Simulation summary

r2SCAN+U run on AlCoNiO4 (P4_122, no. 91) finished: net magnetization = 0.00 μ_B/atom
HSEsol run on strontium nitride fluoride (R-3m, no. 166) finished: net magnetization = 0.00 μ_B/atom
DFT-PBE run on Li7O2Br3 (Cmmm, no. 65) finished: net magnetization = 0.00 μ_B/atom
r2SCAN+U run on NaCrZrF7 (C2/m) (remark: the magnetic order is undecided) finished: net magnetization = 0.00 μ_B/atom
DFT-r2SCAN run on V2CH (P3m1, no. 156) finished: net magnetization = 0.00 μ_B/atom
DFT-r2SCAN run on TiRb2I4Cl2 (I4/mmm, no. 139) finished: net magnetization = 0.00 μ_B/atom
DFT-r2SCAN run on trirutile zinc tantalate finished: net magnetization = 0.00 μ_B/atom
DFT-r2SCAN run on Fe2BaKO6 (P4/mmm, no. 123) finished: net magnetization = 0.78 μ_B/atom
DFT-PBE run on AlPtLa (Pnma, no. 62) finished: net magnetization = 0.00 μ_B/atom
r2SCAN+rVV10 run on zinc-blende CdTe (F-43m) finished: net magnetization = 0.00 μ_B/atom
DFT-PBE run on PdPtZn (Pnma) finished: net magnetization = 0.00 μ_B/atom
DFT-r2SCAN run on Al2NaF7 (I4/mmm, no. 139) finished: net magnetization = 0.00 μ_B/atom
DFT-r2SCAN run on Sn2PdNa2 (I4_1/a, no. 88) finished: net magnetization = 0.00 μ_B/atom
r2SCAN+rVV10 run on SnIF (P4/nmm, no. 129) finished: net magnetization = 0.00 μ_B/atom
r2SCAN+U run on MoNi2Li3O6 (C2/m, no. 12) finished: net magnetization = 0.00 μ_B/atom
r2SCAN+rVV10 run on HfCs2P2 (Ibam, no. 72) finished: net magnetization = 0.00 μ_B/atom
DFT-PBE run on MgGd3 (I4/mmm, no. 139) finished: net magnetization = 0.00 μ_B/atom
r2SCAN+rVV10 run on RbPd2AuS4 (Cmmm) finished: net magnetization = 0.00 μ_B/atom
r2SCAN+rVV10 run on Tl2AgSbTe4 (I-42m) finished: net magnetization = 0.00 μ_B/atom
DFT-HSE06 run on NaLi5(CO3)3 (C2) finished: net magnetization = 0.00 μ_B/atom
DFT-r2SCAN run on Cr2BiTe4 (P2/m, no. 10) finished: net magnetization = 1.00 μ_B/atom
DFT-r2SCAN run on AgBa3NaTe3 (Pm-3m, no. 221) finished: net magnetization = 0.00 μ_B/atom
DFT-PBE run on NbSiAs (P4/nmm) finished: net magnetization = 0.00 μ_B/atom
DFT-HSE06 run on W2TlNaRb2O8 (P-3m1, no. 164) finished: net magnetization = 0.00 μ_B/atom
DFT-r2SCAN run on K3ZnPH2 (R3m) finished: net magnetization = 0.00 μ_B/atom
HSEsol run on LaSeI (R-3m) finished: net magnetization = 0.00 μ_B/atom
DFT-r2SCAN run on AlCdLaO4 (I4mm, no. 107) finished: net magnetization = 0.00 μ_B/atom
DFT-r2SCAN run on Be3Ni2La (P6/mmm, no. 191) finished: net magnetization = 0.03 μ_B/atom
DFT-PBE run on IrSrP (P2_13, no. 198) finished: net magnetization = 0.00 μ_B/atom
r2SCAN+U run on Ga4MnKCsO9 (Cm, no. 8) finished: net magnetization = 0.00 μ_B/atom
r2SCAN+U run on Fe4Na5O9 (Imm2, no. 44) finished: net magnetization = 0.06 μ_B/atom
r2SCAN+rVV10 run on BiAc2As (Fd-3m, no. 227) finished: net magnetization = 0.00 μ_B/atom